Calculated properties

Ni3AuAs8 (R-3) by DFT-r2SCAN -> bulk modulus 121 GPa
CoGaCrO4 (P4122) by r2SCAN+U -> bulk modulus 209 GPa
Zr5Si3P (P63/mcm) by DFT-r2SCAN -> bulk modulus 138 GPa
BaInGa2Sn (Imm2) by DFT-r2SCAN -> bulk modulus 45 GPa
MoRu4Ga3 (I4/mmm) by DFT-r2SCAN -> bulk modulus 249 GPa
monoclinic lanthanum orthotantalate (P21/c) by DFT-r2SCAN -> bulk modulus 140 GPa
RhCu2 (P-3m1) by DFT-r2SCAN -> bulk modulus 197 GPa
Rh4Pt5 (I4/mmm) by DFT-r2SCAN -> bulk modulus 244 GPa
Ti4O5 (I4/m) by r2SCAN+U -> bulk modulus 180 GPa
Ca5Sn3 (I4/mcm) by DFT-r2SCAN -> bulk modulus 35 GPa
TiSn2Se6 (C2/m) by r2SCAN+rVV10 -> bulk modulus 32 GPa
Sr2InTaO6 (C2/m) by DFT-r2SCAN -> bulk modulus 162 GPa
MgFeInO4 (Imma) by r2SCAN+U -> bulk modulus 169 GPa
C6H8O4Zn (P-1) by r2SCAN+rVV10 -> bulk modulus 21 GPa
MnTaS4 (C2/m) by r2SCAN+rVV10 -> bulk modulus 38 GPa
C2H6O (Pc) by r2SCAN+rVV10 -> bulk modulus 11 GPa
YCo2P2 (I4/mmm) by DFT-r2SCAN -> bulk modulus 155 GPa
SrGeN2 (I-42d) by DFT-r2SCAN -> bulk modulus 121 GPa
BeSnAsP (I212121) by DFT-r2SCAN -> bulk modulus 73 GPa
Pd7Zn3 (C2/m) by DFT-r2SCAN -> bulk modulus 165 GPa
V2Fe3Ni4 (C2/m) by DFT-r2SCAN -> bulk modulus 182 GPa
CaMn4O8 (C2/m) by r2SCAN+U -> bulk modulus 86 GPa
Mg4AlSn (P4/mmm) by DFT-r2SCAN -> bulk modulus 43 GPa
GdNiAl2 (Cmcm) by DFT-r2SCAN -> bulk modulus 92 GPa